An N atom (bonded to 3 Si at 1.73 to 1.77 Å; 3.2 Å from the defect's centre; 5.2 Å into the amorphous Si3N4 from the interface) at a Si dangling bond (backed by three N) (charge -1; 5.4 Å into the amorphous Si3N4 from the interface) in a stack of SiO2 on Si3N4 (model 2) was studied in PBEsol ΔSCF on HSE06 geometries (remark: atoms' shifts narrowly missed their lab check; one small model of the interface; the defect has rebonded away from its first site), where its N 1s binding energy shift with respect to the same atom without the defect equals -0.21 eV, its N 1s initial-state shift referenced to the same atom without the defect equals -0.21 eV and its N 1s ΔBE, final-state part (with defect minus without, same atom) equals 0.00 eV.